Simulation summary

Cl$_2$IO$_3$Y$_3$ (C2/m) | r2SCAN+rVV10 | volume 21.2 Å^3/atom